First-principles data

DFT-PBEsol run on HfRhSi in Pnma, (001) surface, 11.1 Å film finished: density of states within about 0.2 eV of the Fermi energy = 0.776 states/eV per atom
OFR2 run on TaV5C4 in C2/m, (100) surface, 18.4 Å film finished: density of states within about 0.2 eV of the Fermi energy = 0.744 states/eV per atom